alpha-Al2O3, Ca–H defect pair (Ca_Al–H_i), charge-state-specific ground-state geometry / DD-r2SCAN (remark: not checked against measurements) / V_rel (q = 0) 14.6 Å3 / formation energy sensitivity to equibiaxial tensile strain in the (001) plane for the defect with charge 0, ∂E_form/∂ε -434 meV/% / dE_f/dε for uniaxial stress ∥ [100] (ε > 0 in tension, q = 0, min. over orientations) -166 meV/% / highest slope of formation energy vs. tensile strain among defect orientations, uniaxial stress along [100], charge 0 -131 meV/%
Al2O3 on Ge(001), O atom (bonded to 1 Al at 1.90 Å and 2 Ge at 1.90 to 1.91 Å; 4.2 Å from the defect's centre; 0.6 Å into the amorphous Al2O3 from the interface) at a Ge dangling bond (backed by three Ge) with N in place of the Ge (charge 0; 1.2 Å into the Ge from the interface) in a stack / PBEsol ΔSCF on HSE06 geometries (remark: atoms' shifts narrowly missed their lab check; one small model of the interface) / O 1s core-level shift (CLS) referenced to the same atom in the defect-free cell -0.04 eV / O 1s ΔBE, initial-state part (with defect minus without, same atom) -0.05 eV / final-state term of ΔEB(O 1s) relative to the same atom in the defect-free model 0.01 eV
monoclinic HfO2 (space group P2_1/c, no. 14), In–N defect pair (In_Hf–N_O), charge +3, spin 1/2, on the O site with 3 Hf at a mean 2.08 Å, about C1 symmetry, nucleus: O with 1 N at 1.34 Å, 2 Hf at 2.23 to 2.50 Å and 1 In at 2.25 Å, 1.34 Å from the atom with the most spin / DD-PBE0 on HSE06 geometries / isotropic hyperfine interaction with the oxygen-17 nucleus -19.1 MHz / electron–nuclear dipolar coupling constant T for ¹⁷O (A∥ = A_iso + 2T) -31.7 MHz / e²qQ/h for ¹⁷O -11.3 MHz / Voronoi spin population of the atom 0.169 electrons
combined HF and H3O⁺ cleavage of the Si-O bond of Si(OH)3-OSi(CH3)3, a cluster model of a silylated oxide or low-k film, in water, 3 more waters included explicitly, 1 mol dm⁻³ etchant with its components already associated, proceeds associatively / r2SCAN-D4/SMD//B3LYP-D4 (remark: this method missed its lab check) / ΔG(separated reactants → reactant complex) at 25 °C 16.1 kJ/mol / ΔG‡(TS1) relative to separated reactants (Si–F formation + 3 H transfers, 25 °C) 61.0 kJ/mol / free-energy difference at 25 °C (first intermediate, an adduct, minus separated reactants) 26.6 kJ/mol / ΔG‡(TS2, H transfer) measured from the separated reactants at 25 °C 39.2 kJ/mol / ΔG(IM2) relative to isolated reactants (adduct, T = 25 °C) 33.9 kJ/mol / Gibbs free energy of TS3 (H transfer) relative to the separated reactants at 25 °C 36.8 kJ/mol
hexagonal La2O3 (space group P-3m1, no. 164), Co at the La position (Co_La), charge +2, spin 3, about Cs symmetry, nucleus: La with 7 O at 2.32 to 2.77 Å, 3.38 Å from the atom with the most spin, mean of 2 alike / hybrid DFT (HSE06) (remark: hardly checked against measurements for such a metal; a lower, rearranged state exists; the isotropic part lacks core polarization) / eigenvalue of the ¹³⁹La hyperfine interaction tensor with the smallest absolute value 3.58 MHz / intermediate-magnitude principal value of the HFC tensor A(¹³⁹La) 3.88 MHz / principal ¹³⁹La hyperfine coupling of largest magnitude 8.49 MHz
layered hexagonal (held flat) AlN with Mg on 12.5% of the cation sites and Hf on 12.5% of the cation sites, with the dopants filling whole columns along c, stress-free, Al36Mg6Hf6N48 cell / HSE06 on r2SCAN+rVV10 geometries (remark: this method missed its lab check) / computed energy band gap (counting any defect levels) 3.41 eV
SiH2Cl2/iPr-amd-covered CoSi2(111) (Si-terminated, 1.3 iPr-amd/nm²), 1.49 nm² cell, iPr-amd: N,N'-diisopropylacetamidinate / r2SCAN+rVV10//rev-vdW-DF2 (remark: the same calculation in rev-vdW-DF2 missed its lab check on clean surfaces) / adsorption energy E_ads (negative = bound) -0.37 eV
non-crystalline In–Ga–Zn oxide with [In]:[Ga]:[Zn] = 1:2:1, O atom (bonded to 3 Ga; 3.77 Å from the defect) at an O vacancy with two H 2.2 and 4.7 Å away (charge +2; as one H on metal and a hydroxyl; the missing O was bonded to 2 In, 1 Ga and 1 Zn; the metals nearest to the vacant site are Zn at 2.0 Å, Ga at 2.1 Å, In at 2.5 Å, In at 2.9 Å and Ga at 3.2 Å) / DFT (r2SCAN) (remark: such values missed their lab check; a learned potential made the glass) / ¹⁷O quadrupolar coupling constant C_Q 5.02 MHz / ηQ 0.70
Si32C16O48H32 model of organosilicate glass (SiCOH) in which one bridge in four is CH2, reaction Si-C + HBr → Si-Br + H-C of one molecule with one Si-C bond, 3 typical bonds, averaged / r2SCAN on r2SCAN+rVV10 geometries (remark: barely checked against measurements; the glass is a bond-switching model; probably about 0.2 eV too low, to judge by coupled cluster on molecules) / energy of the activated complex relative to the free gas and the bare glass 1.80 eV / Ea (from the molecule's lowest state next to the bond) 1.80 eV
the transition state in the aqueous cleavage of the Al-N bond of AlCl2(H2O)-NHAl(OH)2(H2O) (a cluster model of AlN) by acid hydrolysis with H3O⁺, 3 further explicit waters, etchant at 1 mol/L, hydrolysis; at this point: Al-N breaks / B3LYP-D4/C-PCM / aluminum–nitrogen separation along the bond to the leaving group 3.254 Å / imaginary frequency (absolute value) 127 1/cm
reaction Zr(CH3)CpCl2* → ZrCpCl2* + CH3* on Al-terminated D023-ZrAl3(110) / r2SCAN+rVV10//rev-vdW-DF2 (remark: the same calculation in rev-vdW-DF2 missed its lab check) / Ea from the adsorbed reactant 0.07 eV
free-standing (100) slab of nonpolar orthorhombic (Pbcn) ZrO2 with 6 cation layers, Miller indices referred to a 5.0 × 5.6 × 5.2 Å cell, 1 HF adsorbed per 29 Å² surface cell on each side / r2SCAN+rVV10 (remark: not checked against measurements; the Pbcn crystal isn't quite a minimum; the bare film is only metastable) / adsorption energy per HF relative to the bare film (negative if favorable) -2.914 eV
Ir-site Ag at the [1-10] symmetric tilt Σ3 (111) grain boundary in CsCl-type IrAl, 1 solute atom per 0.62 nm² / DFT-PBEsol (remark: not checked against measurements) / E_seg at the most stable segregation site, relative to a substitutional site in bulk IrAl (negative if bound) -0.87 eV
non-crystalline In–Ga–Zn oxide with [In]:[Ga]:[Zn] = 2:3:1, O atom (neighbours Ga at 1.86 Å (which has 4 O), Zn at 1.88 Å (4 O), In at 2.10 Å (6 O)), quenched structure 8, no defects / LAK ΔSCF on r2SCAN geometries (remark: not checked against measurements; a learned potential made the glass) / oxygen 1s core-level binding energy minus its mean value in the film without defects -0.30 eV
non-crystalline GeSe, reaction Ge-Ge + CH3OH → Ge-OCH3 + H-Ge of one molecule with one Ge-Ge bond, lowest among the bonds of this kind examined / r2SCAN on r2SCAN+rVV10 geometries (remark: barely checked against measurements; a learned potential made the glass; probably about 0.2 eV too low, to judge by coupled cluster on molecules; a higher saddle may lie on the way) / energy of the activated complex relative to the free gas and the bare glass 1.62 eV
the reactant complex of the gas-phase reaction Hf(MeCp)2(CH3)2 + Si(OH)(CH3)(OSiH3)2 → Hf(OSi(CH3)(OSiH3)2)(MeCp)(CH3)2 + MeCpH, singlet; second reactant: a molecular model of a silanol beside a methyl; surface modeled: a low-k organosilicate; MeCpH: 1-methylcyclopentadiene / r2SCAN-D4//ωB97X-D3(BJ) (remark: not checked against measurements) / H(298 K) − ΣH(free reactants, 298 K) -25.8 kJ/mol
AlAs (space group F-43m) doped with 3.4×10²⁰ cm⁻³ Be occupying 1.56% of the Al sublattice, neutral dopants in a periodic supercell, undoped r2SCAN lattice parameters, without SOC / TASK on r2SCAN geometries (remark: not checked against measurements) / root-mean-square matrix element for hole scattering by dopants, multiplied by the cell volume, at wavevector transfer 0.48 Å⁻¹ and 0.13 eV from the band edge 36 eV Å³
cubic Nb3Al (space group Pm-3n, no. 223), freestanding 0.2-nm-thick (100)-oriented thin film, 1 atomic layer, Al/Nb termination on both faces / RPBE on rescaled r2SCAN geometries (remark: this method missed its lab check on elements' work functions) / electron work function 4.01 eV
wurtzite AlN (space group P6_3mc, no. 186), Li–Li defect pair (Li_Al–Li_Al), charge -1, spin 1/2, about C1 symmetry, nucleus: Li with 3 N at 1.93 to 1.96 Å, part of the defect, 3.1 Å from the atom with the most spin / hybrid DFT (HSE06) (remark: the ground state is unsure) / ⁷Li principal hyperfine coupling constant of smallest magnitude 0.96 MHz / intermediate-magnitude principal value of the ⁷Li hyperfine tensor -1.26 MHz / ⁷Li A-tensor eigenvalue with the largest absolute value -1.28 MHz
first transition state in the aqueous oxidation of the Si-Ge bond of SiH(GeH3)(OH)-GeH3 (a cluster model of SiGe) by H2O2 with HCl, 3 further explicit waters, etchant at 1 mol/L, its parts already together, multistep oxidation; at this point: Si-O forms and H transfer / ωB97M-V/SMD//B3LYP-D4 / Wiberg bond order between the central Si and the leaving Ge 0.97 / IAO partial charge of the central Si 0.68 e / partial charge on the leaving germanium from intrinsic atomic orbital analysis 0.23 e / bond order (Wiberg) of the nascent Si–O bond 0.42
amorphous InGaZnO4 (a-InGaZnO4), In atom (bonded to 5 O; 3.97 Å from the defect) at an O vacancy (charge +2; the missing O was bonded to 1 In and 2 Zn; nearest metals Zn at 2.0 Å, In at 2.2 Å, Zn at 2.4 Å, Ga at 2.7 Å and Ga at 2.7 Å) / HSE06 on r2SCAN geometries (remark: such values missed their lab check, which had only other elements; a learned potential made the glass) / ¹¹⁵In nuclear quadrupole coupling constant (C_Q) 228 MHz
corundum-type Ga2O3, W at the Ga position (W_Ga), net charge +3 e / DFT (r2SCAN) / d_W–O (3 nearest O) 1.84 Å / k_stretch(W–O) for the 3 nearest O atoms 21.4 eV/Å² / W–O distance (4th to 6th nearest O atoms) 2.02 Å / k_stretch(W–O) for the 4th–6th nearest O 6.2 eV/Å²
non-crystalline In-Zn oxide of metal composition In:Zn = 1:2, O atom (bonded to 4 Zn; to 5 Zn without the defect; 3.43 Å from the defect) at interstitial H (charge -1; as a hydroxyl; nearest metals Zn at 2.2 Å, Zn at 2.4 Å, Zn at 2.5 Å, Zn at 2.5 Å and Zn at 2.6 Å) / HSE06 on r2SCAN geometries (remark: such values missed their lab check; a learned potential made the glass; it may ionize in a larger cell; metals trap two of the electrons, and in HSE06 such forms are almost never as stable as charge +1; includes a lasting rearrangement of the glass) / ¹⁷O quadrupolar coupling constant C_Q -2.54 MHz
wurtzite GaN, Fe–Ge defect pair (Fe_Ga–Ge_Ga), charge 0, spin 2, about C1 symmetry, nucleus: Fe with 4 N at 2.02 to 2.10 Å, part of the defect and with the most spin / r2SCAN on HSE06 geometries (remark: transition-metal guests' couplings missed their lab check; the orbital term is left out, and may be large) / ⁵⁷Fe Fermi contact coupling -10.2 MHz / anisotropic ⁵⁷Fe hyperfine coupling constant b (A∥ = a + 2b) 5.18 MHz
cubic Ga7AlAs8 (space group F-43m, no. 216), Sc at the Al position (Sc_Al), ordered structure, atoms exchanged with the bulk elements / hybrid DFT (HSE06) (remark: a hybrid suits this metal reservoir poorly; not checked against measurements) / formation energy (EF = Eg/2) -0.26 eV / preferred defect charge q with the electron chemical potential at mid-gap 0.00 e / formation energy E_f of the defect with charge 0 for a Fermi level at the top of the valence band -0.26 eV
AlH3(N(CH3)3)(a) → AlH3(a) + N(CH3)3(a) over Mo (110) at a Br precoverage of 5.3 per nm², simulation cell of 1.12 nm² in the surface plane / harmonic transition-state theory on rev-vdW-DF2 (remark: this method missed its lab check on clean surfaces' barriers; the layer rearranges into a higher form than its reference, and a lower one may exist; only an estimate, as no saddle converged; may be too fast, as any rise to the separated fragments isn't counted) / log10 of the reactive sticking coefficient at 300 °C, neglecting site blocking by the layer 0.0
adsorbate-free Co(0001), C atom (bonded to 3 H and C) of intact adsorbed BuSH, areal coverage of 1.19 per square nanometer / r2SCAN on r2SCAN+rVV10 geometries (remark: at best metastable, as a reacted form is lower) / Q_Bader of C (ground state) 0.01 e
Al(CH3)3(ads) on (Al,Sc)-terminated Al3Sc(111) with CH3(ads) already present at 8.6 nm⁻², simulation cell of 1.16 nm² in the surface plane / RPBE//rev-vdW-DF2 (remark: the same calculation in rev-vdW-DF2 missed its lab check on clean surfaces; it binds differently on the clean surface) / adsorption energy difference from the bare surface (positive if weaker) 0.37 eV
non-crystalline In–Ga–Zn oxide with [In]:[Ga]:[Zn] = 5:1:6, Zn atom (bonded to 4 O; 3.57 Å from the defect) at interstitial H (charge -1; as H on metal; nearest metals Zn at 1.7 Å, Zn at 1.8 Å, Zn at 2.9 Å, Zn at 2.9 Å and In at 3.1 Å) / HSE06 on r2SCAN geometries (remark: such values missed their lab check; a learned potential made the glass; usually not the lowest form at this charge) / ⁶⁷Zn NQCC (C_Q) 28.0 MHz
Si(111):F with one F per top Si, etch step (*Si)SiF3 + Cl(g) → *Si• + SiClF3(g) (Cl• breaking the last Si-Si back bond; once the site has reacted with 2 F2), lateral cell area of 1.15 nm² / r2SCAN+rVV10 (remark: this method missed its lab check on barriers; an adsorbed atom starts beneath the surface; semilocal DFT tends to lower or remove radicals' barriers) / barrier height measured from the adsorbed state 0.12 eV
short-circuited TaN(111)/Hf0.5Zr0.5O2(001)/TaN(111) capacitor with a polar Pca2_1 film and Ta-terminated electrodes, 8 cation planes thick, ordered alloy, rock-salt TaN strained to fit the film, abrupt single-domain model, polarization counted from cubic fluorite, with 1/2 O removed and 1/2 F added for each outermost cation at its top interface, polarized away from the top interface / r2SCAN+rVV10 (remark: not checked against measurements) / zero-field out-of-plane polarisation of the structure at the film centre, referenced to the cubic fluorite phase 59.3 μC/cm² / D-field in the middle of the film 60.7 μC/cm² / out-of-plane strain ε33 at the film's midplane (reference: bulk at the same in-plane lattice) -0.3 % / mean out-of-plane polar cation–anion displacement δz in the bulk crystal 0.29 Å
unpassivated CaO(100) surface, reaction Ca* + 2 HCl(g) + 2 NH3(g) → Ca vacancy holding 2 H + CaCl2(NH3)2(g) at a top Ca atom (originally bonded to 5 O), lateral cell area of 1.37 nm² / RPBE//r2SCAN+rVV10 (remark: not checked against measurements) / overall energy of reaction per atom etched -1.96 eV